Simulation summary

At the r²SCAN+rVV10 level, the ligand transfer F* + In(CH3)3 → CH3* + InF(CH3)2, which hands CH3 to a top Hf atom (originally bonded to 6 F) on HfF₄ (100) surface (in-plane supercell area: 1.52 nm2) (remark: not checked against measurements) shows an adsorption energy before reaction (negative if bound) of -1.16 eV, a reaction energy (from the separated reactants to the separated products) of 0.97 eV, a reaction energy (from the separated reactants to the adsorbed products, before desorption) of -1.18 eV and a desorption energy of the gaseous product of 2.15 eV.
At the rev-vdW-DF2//r²SCAN+rVV10 level, the etch step (*N)SiF3 + CH3F(g) → *N(CH3) + SiF4(g) (CH3F breaking the last Si-N back bond; once the site has reacted with 2 HF) on β-phase Si₃N₄ (0001) surface functionalized with fluorine at 6.0 atoms/nm² and NH at 6.0 groups/nm² (lateral cell size: 1.50 nm²) (remark: not checked against measurements) shows an adsorption energy before reaction (negative if bound) of -0.38 eV, a reaction energy (from the separated reactants to the separated products) of -0.79 eV, a reaction energy (from the separated reactants to the adsorbed products, before desorption) of -1.06 eV and a desorption energy of the gaseous product of 0.27 eV.
According to HSE06-D3(BJ)//r²SCAN+rVV10 with a ωB97M-V cluster correction, the etch step (*Si)2(*SiI)SiI + H2O(g) → (*Si)2(*SiI)Si(OH) + HI(g) (H2O replacing I) on I-terminated Si(100)-(2×1) (one I per dimer atom) (lateral cell size: 1.18 nm²) (remark: not checked against measurements; includes the strain of a crowded layer) has an adsorption energy before reaction (negative if bound) of -0.16 eV, a reaction energy (from the separated reactants to the separated products) of 0.11 eV, a reaction energy (from the separated reactants to the adsorbed products, before desorption) of -0.25 eV and a desorption energy of the gaseous product of 0.37 eV.
At the HSE06-D3(BJ)//r²SCAN+rVV10 level, the ligand transfer F* + AlCl(CH3)2 → Cl* + AlF(CH3)2, which hands Cl to a top Pb atom (originally bonded to 7 F) on beta-PbF₂ (111) (in-plane supercell area: 1.35 nm2) (remark: not checked against measurements) shows an adsorption energy before reaction (negative if bound) of -2.05 eV.
According to RPBE//r²SCAN+rVV10, the etch step (*Ge)Si(OH)3 + HF(g) → *GeH + SiF(OH)3(g) (HF breaking the last Si-Ge back bond) on Ge(111), with one H on each top Ge atom (1.25 nm² cell) (remark: not checked against measurements) has an adsorption energy before reaction (negative if bound) of -0.25 eV, a reaction energy (from the separated reactants to the separated products) of -1.34 eV, a reaction energy (from the separated reactants to the adsorbed products, before desorption) of -1.14 eV and a desorption energy of the gaseous product of -0.20 eV.
According to ωB97M-V//r²SCAN+rVV10, the reaction Ga(C2H5)3(g) → Ga(C2H5)2* + C2H5* (dissociative adsorption; Ga(C2H5)2 goes to the N atom and C2H5 to the Al atom) at two top atoms that face each other across a trough (bare Al and bare N) on clean AlN(10-10) (1.23 nm² cell) (remark: not checked against measurements) has an adsorption energy before reaction (negative if bound) of -2.72 eV and a reaction energy (from the separated reactants to the product) of -2.42 eV.
According to ωB97M-V//r²SCAN+rVV10, the reaction MeOH → OMe* + H* (dissociative adsorption) on bare GaAs film surface, (110) orientation (1.35 nm² simulation cell) (remark: not checked against measurements) has an adsorption energy before reaction (negative if bound) of -1.03 eV, a reaction energy (from the separated reactants to the product) of -0.06 eV and a reaction energy (from the separated reactants to the product, at the best site found) of -0.53 eV.
At the ωB97M-V//r²SCAN+rVV10 level, the etch step CHF3(g) → CHF2 (on 1 S) + F (on 1 Zn) (CHF3 breaking its C-F bond) on bare zinc-blende ZnS(110) (in-plane supercell area: 1.22 nm2) (remark: not checked against measurements) shows an adsorption energy before reaction (negative if bound) of -0.35 eV and a reaction energy (from the separated reactants to the product) of 0.42 eV.
According to HSE06-D3(BJ)//r²SCAN+rVV10 with a ωB97M-V cluster correction, the reaction O-VCl3* + H2O → O-VCl2(OH)* + HCl (co-reactant's ligand exchange; following O-H* + VCl4 → O-VCl3* + HCl; the grafted V is bonded to one O and one OH of the surface) on silanol-terminated SiO₂(101) in the α-cristobalite structure, αOH = 4.9 OH/nm² (single silanols only) (1.63 nm² simulation cell) (remark: not checked against measurements) has an adsorption energy before reaction (negative if bound) of -1.03 eV, a reaction energy (from the separated reactants to the separated products) of 0.11 eV, a reaction energy (from the separated reactants to the adsorbed products, before desorption) of -0.32 eV and a desorption energy of the gaseous product of 0.43 eV.
At the RPBE//r²SCAN+rVV10 level, the reaction NH3(g) + CH3* → NH2* + CH4(g) (exchange with a surface group; the molecule's H atom bonds to the surface group's C atom, and the rest of the molecule stays on the surface) at a surface Ga atom on otherwise bare In₀.₂₅Ga₀.₇₅N(101̄0) (co-adsorbed H on an adjacent N, slab supercell with 1.39 nm² surface area per side) (remark: not checked against measurements; one random arrangement of the alloy) shows an adsorption energy before reaction (negative if bound) of -0.94 eV, a reaction energy (from the separated reactants to the separated products) of -0.36 eV, a reaction energy (from the separated reactants to the adsorbed products, before desorption) of -0.20 eV and a desorption energy of the gaseous product of -0.16 eV.
According to RPBE//r²SCAN+rVV10, the reaction OH* + MeOH → OMe* + H2O (surface group's replacement) on hydroxylated rutile-phase SnO₂(110) bearing 4.7 terminal and 4.7 bridging OH groups per nm² (1.29 nm² simulation cell) (remark: not checked against measurements; sensitive to the slab's thickness) has an adsorption energy before reaction (negative if bound) of -0.19 eV and a reaction energy (from the separated reactants to the separated products) of 0.22 eV.
At the r²SCAN+rVV10 level, the ligand transfer F* + BF2Cl → Cl* + BF3, which hands Cl to a top Li atom (originally bonded to 5 F) on LiF (100) surface (in-plane supercell area: 1.18 nm2) (remark: not checked against measurements) shows an adsorption energy before reaction (negative if bound) of -1.01 eV, a reaction energy (from the separated reactants to the adsorbed products, before desorption) of 0.30 eV and a reaction energy (from the separated reactants to the separated products, in the surface's lowest form found) of -0.35 eV.
According to RPBE//r²SCAN+rVV10, the ligand transfer O* + BF3 → O-BF2* + F*, which hands F to a top Zr atom (originally bonded to 6 O) on clean m-ZrO₂(1̄11) (in-plane supercell area: 1.33 nm2) (remark: not checked against measurements) has an adsorption energy before reaction (negative if bound) of -1.18 eV.
At the HSE06-D3(BJ)//r²SCAN+rVV10 level, the reaction O-H* + TiBr4 → O-TiBr3* + HBr (first ligand exchange) on hydroxylated α-Al₂O₃(0001) surface bearing 15.3 bridging OH per nm² (computational cell spanning 1.37 nm^2) (remark: not checked against measurements) shows an adsorption energy before reaction (negative if bound) of -1.94 eV, a reaction energy (from the separated reactants to the separated products) of -1.08 eV, a reaction energy (from the separated reactants to the separated products, at the best site found) of -1.72 eV, a reaction energy (from the separated reactants to the adsorbed products, before desorption) of -1.62 eV and a desorption energy of the gaseous product of 0.53 eV.
According to rev-vdW-DF2//r²SCAN+rVV10, the etch step (*Ge)2SiCl2 + Cl(g) → (*Ge)SiCl3 + *Ge• (Cl• breaking the Si-Ge back bond, from the Si side; once the site has reacted with 1 Cl2) on Si0.5Ge0.5(100)-(2×1), with one Cl on each dimer atom (at a site where one Si atom starts bonded to Cl at 2.03, Cl at 2.09, Ge at 2.37, Ge at 2.43 Å, 1.22 nm² cell) (remark: not checked against measurements; includes the strain of a crowded layer; one random arrangement of the alloy; without the halogen atom's spin-orbit coupling) has an adsorption energy before reaction (negative if bound) of -0.59 eV.
According to r²SCAN+rVV10, the etch step (*Si)3CH + HCl(g) → (*Si)3CCl + H2(g) (HCl replacing H) on 4H-SiC(0001̄) with a single hydrogen atom chemisorbed on each first-layer C atom (lateral cell size: 0.98 nm²) (remark: not checked against measurements; on the hexagonally stacked one of this polytype's two terraces) has an adsorption energy before reaction (negative if bound) of -0.18 eV, a reaction energy (from the separated reactants to the separated products) of 0.68 eV, a reaction energy (from the separated reactants to the adsorbed products, before desorption) of 0.63 eV and a desorption energy of the gaseous product of 0.05 eV.